DFT results

Co$_5$Ag$_3$ [Cmmm] was studied in N12, where its formation energy equals 0.42 eV per atom.

Within PBEsol, Hf substituting for Bi in SrBi2O6 [P-31m] (1 in 6) is found to have a net spin moment of the cell of 1 μB and a largest spin moment on one atom of 0.107 μB.

Within r²SCAN, a neutral B interstitial in Ti3Te [Pm-3n] (32-atom cell) is found to have a density of states within about 0.4 eV of the Fermi level of 1.128 states/eV per atom.

O substituting for P in ZnSnPSb [I212121] (1 in 8) was studied in r²SCAN, where its substitution energy equals -0.45 eV.

Ca8As4BrClI2 [P2/m] was studied in PET-OMat-S (machine-learned potential), where its shear modulus (Hill average) equals 17.63 GPa, its Young's modulus (Hill average) equals 44.30 GPa, its highest zone-centre vibration of the computed cell equals 231.6 cm⁻¹, its energy of mixing from Ca4As2BrI and Ca4As2ClI in the R-3m structure equals 1.060 meV/atom, its Poisson's ratio (Hill average) equals 0.256 and its longitudinal speed of sound in a polycrystal equals 3.950 km/s.

Within r²SCAN, Zr$_6$AlAs$_2$ [P-62m] is found to have a density of states within about 0.2 eV of the Fermi level of 0.288 states/eV per atom.

Within HSE06, Cd substituting for In in LaAgInGa [F-43m] (25% Cd) is found to have a calculated gap between filled and empty levels of 0.000 eV and a largest spin moment on one atom of 0.154 μB.

Within PBEsol+DMFT, a neutral Ar interstitial in GdMnGe2O7 [Cmme] (44-atom cell) is found to have a largest lasting moment of a d shell in the paramagnet of 3.910 μB and a largest instantaneous moment of a d shell of 3.987 μB.